## ZrO2 (polar orthorhombic Pca2₁) doped with Sr on 6.25% of the cation sublattice and charge-balanced by vacancies on 3.12% of O sites, (001) film at 0% biaxial strain, one quasi-random Zr30Sr2O62 cell, lowest unconstrained path found for polarization reversal in 32 formula units
HSE06 on r²SCAN+rVV10 geometries results
calculated band gap (at the transition state): 5.17 eV